Computed values

a single quintuple layer of AlInTe$_{3}$ in the α-In$_{2}$Se$_{3}$ type with Te-Al-Te-In-Te atomic sheets from the bottom (the polar form is the one with its fourfold metal below, in the reversed form with its fourfold metal above, on the polar form's lattice) was studied in DFT-LDA (remark: not checked against measurements), where its electric potential of the vacuum above relative to the vacuum below equals 1.101 V.
Within r2SCAN+rVV10, a van der Waals heterostructure of monolayer ZrS$_{2}$ on polar monolayer Ga$_{2}$Se$_{3}$ (α-In$_{2}$Se$_{3}$ structure) (1×1 on 1×1 cells, the polar layer strained to fit, the polar layer's dipole away from ZrS2, which lies on its sixfold side) (remark: not checked against measurements) is found to have an electric potential of the vacuum above relative to the vacuum below of -1.380 V.